Computed values

H8Zn3P2O12 (space group P21/c) by HSE06 → Zn-site bond distance averaged over the first neighbor shell 2.093 Å
Zn2SO4 (space group P2/c) by r2SCAN+D3(BJ) → Zn-site bond distance averaged over the first neighbor shell 2.081 Å